Computed values

* GaMgBO$_4$ in I-4, no. 82: DFT-r2SCAN enthalpy of formation -2.52 eV atom⁻¹
* Si$_2$H$_6$O$_2$ in P2$_1$, no. 4: r²SCAN+D4 enthalpy of formation -0.79 eV atom⁻¹
* FeCrP$_2$ in P2$_1$/m, no. 11, ISPIN = 1: DFT-r2SCAN mean atomic volume 11.6 Å^3/atom
* Pt$_6$HfSc in P6$_3$/mmc, no. 194: DFT-PBE calculated VBM–CBM gap 0.00 eV
* HgFe(SCN)4 in I-4: DFT-r2SCAN magnetic moment 0.00 μB per atom
* Zn$_2$Lu$_3$P$_3$S$_2$ in R3m, no. 160: r²SCAN+rVV10 enthalpy of formation -1.47 eV atom⁻¹
* MnHf in Pm-3m, no. 221, element: H: DFT-r2SCAN average binding energy per inserted H atom 0.69 eV
* stannite silver zinc tin sulfide: DFT-HSE06 calculated E$_g$^dir 1.35 eV
* K$_2$OsO$_4$ (potassium osmate) in P-62m, no. 189: DFT-r2SCAN density 4.94 g/cc, cohesive energy (E$_{coh}$) 4.56 eV atom⁻¹
* TiLiCl$_3$ in P6$_3$22, no. 182: r²SCAN+U calculated VBM–CBM gap 1.82 eV
* MgSrK$_3$SbO$_6$ in C2, no. 5: DFT-r2SCAN mean atomic volume 14.8 Å^3/atom
* NaBaW2O6 in P4/mmm: DFT-r2SCAN bulk modulus B 212 GPa
* B$_2$S$_2$O$_9$ in C2, no. 5: DFT-PBE density 2.36 g/cc, energy above the convex hull of competing phases -41 meV/atom, cohesive energy (E$_{coh}$) 5.18 eV atom⁻¹
* MgAg$_2$O$_4$ in I4$_1$/a, no. 88: DFT-HSE06 calculated E$_g$^dir 2.38 eV
* double perovskite MgBa$_2$TeO$_6$: r²SCAN+D3 mean atomic volume 13.3 Å^3/atom
* V$_2$OF$_5$ in P4cc, no. 103: r²SCAN+rVV10 mean atomic volume 13.2 Å^3/atom